tetragonal SrYRu2Si2 (space group P4mm) by PET-OMat-S (machine-learned potential) -> ΔEf -0.7 eV per atom
orthorhombic TiNb5 (space group Cmmm), at 10 GPa by r²SCAN -> lowest optical-branch frequency at the BZ center (negative for an imaginary mode) 104.5 1/cm
orthorhombic GaAlB2P4 (space group Amm2), -3% biaxial strain in the (001) plane by vdW-DF2 -> elastic strain energy 19.92 meV atom⁻¹, average in-plane stress (tensile positive) -6.615 GPa
monoclinic Mg6SSe2Te3 (space group Pm), -2.4% biaxial strain in the (100) plane by LDA -> volume 28 Å³/atom
monoclinic Zr4Ti2O3 (space group C2/m) by PBEsol -> volume 15 Å³/atom
orthorhombic CuPtSn8 (space group C222) by N12 -> ΔEf -0.2 eV per atom
rhombohedral MgInAlO4 (space group R3m), -1% uniaxial strain along [0001] by PBEsol on HSE06 bands + SOC -> direction-averaged μe at 300 K 219.0 cm²/(V s), μn (∥ stress, 300 K) 160.1 cm²/(V s), average μe perpendicular to the stress direction at T = 300 K 248.4 cm²/(V s)
triclinic In2LuAlSe2S4 (space group P1) by r²SCAN -> low-frequency dielectric constant 19
LiNbO3-type zinc metatitanate by rev-vdW-DF2 -> computed energy band gap 2.8 eV [expt.: ZnTiO3 (R-3): band gap 3.06 eV]
orthorhombic Ag2In (space group Cmcm) by v2-sregTM -> computed energy band gap 0.0 eV
cubic Y3FeSb (space group Pm-3m) by OFR2 -> volume 26 Å³/atom
monoclinic Mg2Bi3As (space group C2) by TPSS (remark: doubtful: it relaxed to a cell whose proportions differ from the given one's by over 8%) -> ΔEf -0.1 eV per atom
Hf3Ge3N8 (space group R-3m) by mBEEF -> average electron effective mass 0.53 m_0
tetragonal PtCd3 (space group P4/mmm) by PBEsol (remark: doubtful: two programs disagree under PBEsol) -> shear sound speed (polycrystalline) 1.274 km s⁻¹, θD from the mean sound velocity 161.9 K
cubic Ba2TiTaO6 (space group Fm-3m) by PBEsol -> lowest optical-branch frequency at the BZ center (negative for an imaginary mode) 122.8 1/cm, electron-phonon coupling constant λ 0.161, electron mean free path at 300 K 15.55 nm
Sn2O (space group P-3m1) by HSE06 -> electronic density of states near the Fermi level (within about 0.2 eV) 0.365 states/eV per atom, average vF 10.45 10⁵ m/s